DFT results

At the HSE06 hybrid DFT level, Te-site Br (6-fold site) in SSb₂Sn₂Te₄ [P-3m1] (substituted fraction x = 1/16) (remark: doubtful: it includes the strain energy of another functional's geometry) shows a ΔE_sub of 0.08 eV.

According to r2SCAN meta-GGA, IrRhZnSi [F-43m] has a unit cell dimension a of 5.917 Å, a theoretical density of 12.46 g/cm³, an average nearest-neighbour interatomic distance of 2.562 Å and a shortest interatomic distance of 2.562 Å.

According to WC, AgH₄KTl₂ [Imm2] has an enthalpy of formation of 0.14 eV atom⁻¹.

At the r2SCAN meta-GGA level, the (101) surface of Ti5Te4 [I4/m] (3.4 Å film) shows an average nearest-neighbour interatomic distance of 2.611 Å, a height difference between the highest and lowest nuclei in the film of 3.815 Å and a shortest interatomic distance of 2.443 Å.

At the DFT (PBEsol) level, the (101) surface plane of AlNaPo₂ [I4/mcm] (8.0 Å thick layer) shows a surface energy of 0.41 J/m2.

According to r2SCAN meta-GGA, Al₈GeIr₂ [C2/m] has a shortest interatomic distance of 2.408 Å.

According to r2SCAN meta-GGA, O-site F (site 11 of 14) in La₂Si₂O₇ (lanthanum pyrosilicate) [P1] (substituted fraction x = 1/28) (remark: doubtful) has a maximum atom-resolved spin moment of 0.050 μ_B.

At the DFT (PBEsol) level, F₆Fr₂InNa [Fm-3m] shows an enthalpy of formation of -2.71 eV atom⁻¹.

At the HSE06 hybrid DFT level, the (11-20) surface plane of ordered In₀.₅Ga₀.₅P₀.₂₅Sb₀.₇₅ [R-3m] (9.9 Å thick layer) (remark: doubtful) shows a mean density of states in a window of roughly ±0.2 eV centred on E_F of 0.333 states/eV per atom.

According to PET-OMAD-S (machine-learned potential), ordered AlP₀.₄As₀.₂Sb₀.₄ [Imm2] has a bulk elastic modulus of 65 GPa.

According to SCAN+rVV10, O-site S (next to 2 Ca and 2 Sn) in Ca₃O₇Sn₂ [Cmc2₁] (substituted fraction x = 1/14) (remark: doubtful: it includes the strain energy of another functional's geometry) has a ΔE_sub of 3.46 eV.

At the vdW-DF2 level, CoInLa₂ [Cmcm] shows a mean density of states in a window of roughly ±0.4 eV centred on E_F of 0.804 states/eV per atom.